Simulation summary

According to r2SCAN, the cesium molybdenum oxide Cs₃MoO₃ in R-3 (element: Mo) has a mean screening shift of Mo 3d5/2 of 1.08 eV.